Computed values

Ge$_{0.6}$Ta$_{0.4}$O$_{2.2}$ glass by r2SCAN+rVV10 (remark: a learned potential made the glass; this method failed its lab check; its conductivities tend to be low) -> κ$_{AF}$ at 300 K 0.576 W/m·K, coefficient of thermal diffusivity at 300 K 0.284 mm²/s